ErCoCu in Imma by HSE12 (remark: doubtful: it relaxed to a cell whose proportions differ from the given one's by over 8%) => V/N 17.3 Å³/atom
In2AlMg in No. 119, +3% biaxial strain in the (001) plane by HSE06 => V/N 23.3 Å³/atom
MgCa2F6 in P-31m, -1.5% uniaxial strain along [0001] by PBEsol => calculated band gap 6.74 eV
Ca2GeTe3 in No. 164 by LDA => calculated band gap 1.39 eV
YbCs2Cl4 in No. 139, at 4.5 GPa by PBEsol => calculated band gap 0.64 eV
ordered ZrS0.5Se0.5Te in No. 156, -2% biaxial strain in the (0001) plane by LDA => V/N 24.3 Å³/atom
Ti2NbHfN2 in No. 6 by r2SCAN => crystal density 8.203 g/cc, average nearest-neighbor distance ⟨d_NN⟩ 2.118 angstrom, lattice constant a 4.956 angstrom, b 3.082 angstrom, cell length c 5.237 angstrom, β angle of the conventional unit cell 90.95 °
ZrS2 in R-3m by rVV10 => calculated minimum vertical band gap 1.490 eV